IrPTe (space group Pmn21) by HSE06 hybrid DFT => calculated direct gap E_g^dir 1.84 eV
ZnAg2Na2Te3 (space group P63mc) by r2SCAN meta-GGA => modulus of elasticity in shear 17 GPa, tensile modulus 44 GPa